Ba2 Bi2 Hg1 (Cmc21, orthorhombic) | r2SCAN+rVV10 | interband ε2 (0.5 eV): 5.3 | interband ε2 (0.75 eV): 5.9 | interband ε2 (1 eV): 5.9 | interband ε2 (1.25 eV): 6.1 | interband ε2 (1.5 eV): 9.6 | interband ε2 (2 eV): 17
Ag2 Ba3 Pt7 (R-3m, rhombohedral) | r2SCAN | interband ε2 (0.5 eV): 28 | interband ε2 (0.75 eV): 18 | interband ε2 (1 eV): 18 | interband ε2 (1.25 eV): 21 | interband ε2 (1.5 eV): 31 | interband ε2 (2 eV): 25
Nb1 Rh3 Ta2 (Pmma, orthorhombic) | r2SCAN | interband ε2 (3 eV): 19 | interband ε2 (5 eV): 14
Au1 Bi3 (P21/m, monoclinic) | r2SCAN+rVV10 | interband ε2 (3 eV): 13 | interband ε2 (5 eV): 3.6
La1 Sb5 Y4 (Immm, orthorhombic) | r2SCAN+rVV10 | interband ε2 (3 eV): 11 | interband ε2 (5 eV): 10
Y8AgGe3Te4 (R-3m) | r2SCAN+rVV10 | interband ε2 (0.5 eV): 31 | interband ε2 (0.75 eV): 12 | interband ε2 (1 eV): 14 | interband ε2 (1.25 eV): 11 | interband ε2 (1.5 eV): 10 | interband ε2 (2 eV): 11
Au1 N1 Ti1 Zr1 (Cmcm, orthorhombic) | r2SCAN | interband ε2 (3 eV): 12 | interband ε2 (5 eV): 7.4
Al1 Nb4 Sb2 (I4/mcm, tetragonal) | r2SCAN | interband ε2 (0.5 eV): 37 | interband ε2 (0.75 eV): 36 | interband ε2 (1 eV): 26 | interband ε2 (1.25 eV): 24 | interband ε2 (1.5 eV): 28 | interband ε2 (2 eV): 25
Al1 Mo1 Ru2 (P4/mmm, tetragonal) | r2SCAN | interband ε2 (3 eV): 26 | interband ε2 (5 eV): 10
CaIrZnIn (Cmc21) | r2SCAN | interband ε2 (3 eV): 11 | interband ε2 (5 eV): 4.7
WRu2Pt4 (C2/m) | r2SCAN | interband ε2 (0.5 eV): 199 | interband ε2 (0.75 eV): 119 | interband ε2 (1 eV): 78 | interband ε2 (1.25 eV): 57 | interband ε2 (1.5 eV): 45 | interband ε2 (2 eV): 34
C5 Ta2 Zr3 (R-3m, rhombohedral) | r2SCAN | interband ε2 (0.5 eV): 39 | interband ε2 (0.75 eV): 14 | interband ε2 (1 eV): 8.8 | interband ε2 (1.25 eV): 6.7 | interband ε2 (1.5 eV): 5.7 | interband ε2 (2 eV): 5.6
BaPdSn4 (Cmcm) | r2SCAN | interband ε2 (0.5 eV): 98 | interband ε2 (0.75 eV): 65 | interband ε2 (1 eV): 43 | interband ε2 (1.25 eV): 35 | interband ε2 (1.5 eV): 32 | interband ε2 (2 eV): 18
Ag4 Al2 Sr3 (C2/m, monoclinic) | r2SCAN | interband ε2 (3 eV): 4.9 | interband ε2 (5 eV): 3.7
Mg1 Si1 (P-1, triclinic) | r2SCAN | interband ε2 (0.5 eV): 34 | interband ε2 (0.75 eV): 28 | interband ε2 (1 eV): 23 | interband ε2 (1.25 eV): 21 | interband ε2 (1.5 eV): 18 | interband ε2 (2 eV): 19
La6As2PSe3 (C2/m) | r2SCAN+rVV10 | interband ε2 (0.5 eV): 7.7 | interband ε2 (0.75 eV): 2.4 | interband ε2 (1 eV): 0.95 | interband ε2 (1.25 eV): 0.47 | interband ε2 (1.5 eV): 0.34 | interband ε2 (2 eV): 0.93
La1 Ru1 Zn1 (P21/c, monoclinic) | r2SCAN | interband ε2 (0.5 eV): 59 | interband ε2 (0.75 eV): 39 | interband ε2 (1 eV): 37 | interband ε2 (1.25 eV): 32 | interband ε2 (1.5 eV): 32 | interband ε2 (2 eV): 27
B4 Lu1 Ta1 (Immm, orthorhombic) | r2SCAN | interband ε2 (0.5 eV): 27 | interband ε2 (0.75 eV): 32 | interband ε2 (1 eV): 35 | interband ε2 (1.25 eV): 35 | interband ε2 (1.5 eV): 27 | interband ε2 (2 eV): 20
Ga2 Mg1 Pt3 (P6/mmm, hexagonal) | r2SCAN | interband ε2 (0.5 eV): 64 | interband ε2 (0.75 eV): 31 | interband ε2 (1 eV): 20 | interband ε2 (1.25 eV): 20 | interband ε2 (1.5 eV): 16 | interband ε2 (2 eV): 11
Al2 In1 Sc1 (P4/mmm, tetragonal) | r2SCAN | interband ε2 (3 eV): 16 | interband ε2 (5 eV): 9.9
In1 N1 Ti3 (C2/m, monoclinic) | r2SCAN | interband ε2 (0.5 eV): 51 | interband ε2 (0.75 eV): 44 | interband ε2 (1 eV): 34 | interband ε2 (1.25 eV): 29 | interband ε2 (1.5 eV): 25 | interband ε2 (2 eV): 21
RuRhPt (Pmmn) | r2SCAN | interband ε2 (3 eV): 18 | interband ε2 (5 eV): 4.2
Ag2 Al2 Cu3 (C2/m, monoclinic) | r2SCAN | interband ε2 (3 eV): 11 | interband ε2 (5 eV): 5.1
C1 Nb3 Ni1 (Cmcm, orthorhombic) | r2SCAN | interband ε2 (3 eV): 18 | interband ε2 (5 eV): 12
Bi2 Pd2 Te1 (Cmc21, orthorhombic) | r2SCAN | interband ε2 (3 eV): 13 | interband ε2 (5 eV): 6.5
As2 Ni7 Sb2 Zn1 (I4/mmm, tetragonal) | r2SCAN | interband ε2 (0.5 eV): 110 | interband ε2 (0.75 eV): 63 | interband ε2 (1 eV): 56 | interband ε2 (1.25 eV): 36 | interband ε2 (1.5 eV): 30 | interband ε2 (2 eV): 17
Si4 Ti2 V3 (P21/c, monoclinic) | r2SCAN | interband ε2 (3 eV): 14 | interband ε2 (5 eV): 8.6
Al2 Cu1 Pd3 (P4/mmm, tetragonal) | r2SCAN | interband ε2 (0.5 eV): 34 | interband ε2 (0.75 eV): 31 | interband ε2 (1 eV): 15 | interband ε2 (1.25 eV): 15 | interband ε2 (1.5 eV): 15 | interband ε2 (2 eV): 9.3
Ca4 Ge2 Sn5 (P2/m, monoclinic) | r2SCAN | interband ε2 (0.5 eV): 88 | interband ε2 (0.75 eV): 55 | interband ε2 (1 eV): 39 | interband ε2 (1.25 eV): 28 | interband ε2 (1.5 eV): 23 | interband ε2 (2 eV): 15
Ga2 In5 (P-1, triclinic) | r2SCAN | interband ε2 (3 eV): 7.3 | interband ε2 (5 eV): 1.7
La2MgIr4Ga3 (P-4m2) | r2SCAN | interband ε2 (3 eV): 16 | interband ε2 (5 eV): 6.6
LaPt6Ge3Si (P-6m2) | r2SCAN | interband ε2 (3 eV): 13 | interband ε2 (5 eV): 9.6